* ScF3 in Pm-3m, neutral F vacancy, 32-atom cell, Sc-rich: MACE-MPA-0 (machine-learned potential) ΔE_f 0.6 eV
* ordered Sn0.5Si0.5O2 in P21, neutral interstitial O, 24-atom cell, from the pure elements: vdW-DF (remark: doubtful: it includes the strain energy of another functional's geometry) ΔE_f 1.4 eV